DFT results

When an oxygen monovacancy in bixbyite In2O3 in Ia-3, no. 206 (charge +1, spin 1/2, about C1 symmetry, nucleus: In with 5 O at 2.07 to 2.20 Å, 3.56 Å from the atom with the most spin) is calculated with DD-PBE0 on HSE06 geometries (remark: probably depends on the cell's size; the isotropic part lacks core polarization), the ¹¹⁵In isotropic hyperfine constant is 497 MHz and the anisotropic ¹¹⁵In hyperfine interaction constant b (A∥ = a + 2b) is 6.77 MHz.